{"compound": "non-crystalline In-Zn oxide of metal composition In:Zn = 2:1", "system": "O atom (bonded to 2 In and 2 Zn at 1.97 to 2.18 Å), sample 8, generated by quenching, no defect introduced", "method": "LAK on r²SCAN geometries", "remark": "such values missed their lab check; a learned potential made the glass", "quadrupole coupling C_Q of ¹⁷O [MHz]": 1.50}
{"compound": "Q³ α-cristobalite SiO2(101) surface (4.9 SiOH nm⁻²)", "system": "band of the C-H stretch of CH bonded to two C and Hf (5 modes per cell) at the reacting site before the step O-Hf(C5H5)(NMe2)(OH)* + H2O → O-Hf(C5H5)(OH)2* + HNMe2 (earlier: HfCp(NMe2)3 binds at O-H and loses NMe2 as HNMe2, then H2O replaces the grafted group's NMe2 with OH, releasing HNMe2), cell covering 1.6 square nanometres", "method": "r²SCAN+rVV10", "remark": "such values missed their lab check in r2SCAN+rVV10", "harmonic wavenumber of the band's lowest mode [cm-1]": 3199, "harmonic wavenumber of the band's highest mode [cm-1]": 3229}
{"compound": "monoclinic HfO2", "space_group": "P21/c", "system": "Sr on Hf's site next to a vacancy of O, on the O site with 3 Hf neighbours at a mean 2.08 Å, net spin 1 μB at charge -1 and 0 μB at charge -2", "method": "DFT-HSE06", "remark": "such energies were too low in their lab check", "vertical photoionization energy (electron release from charge -2) [eV]": 1.78}
{"compound": "non-crystalline In-Zn oxide of metal composition In:Zn = 1:3", "system": "O atom (bonded to 2 In and 2 Zn; to 1 In and 2 Zn without the defect; 3.35 Å from the defect) at interstitial H (charge +1; as a hydroxyl; nearest metals Zn at 2.4 Å, Zn at 2.5 Å, In at 2.6 Å, In at 2.9 Å and Zn at 2.9 Å)", "method": "LAK on r²SCAN geometries", "remark": "such values missed their lab check; a learned potential made the glass; includes a lasting rearrangement of the glass", "quadrupole coupling C_Q of ¹⁷O [MHz]": 2.77}